Computed values

r2SCAN on r2SCAN+rVV10 geometries predicts that an Al atom (bonded to 2 C and Cl, and to O of the surface) of intact adsorbed AlMe2Cl on bare, unpassivated (101) surface of the anatase polymorph of TiO$_2$ (coverage = 0.86/nm2) has a Bader charge on Al in the ground state of 2.33 e, a net Bader charge of the core-ionized aluminum atom, core-hole charge included of 2.47 e and an increase in the adsorbate's Bader electron population with the core hole (an overestimate of the charge transfer) of 0.22.
DFT-r2SCAN predicts that the (Al$_{\mathrm{Zr}}$–Y$_{\mathrm{Hf}}$) defect complex in ordered Hf$_{0.5}$Zr$_{0.5}$O$_2$ (Pc) (polar orthorhombic phase, Hf and Zr in alternate (001) planes, charge 0, atom: Al with 6 O at 1.84 to 2.08 Å, part of the defect) has a ground-state Bader charge of Al of 2.51 e.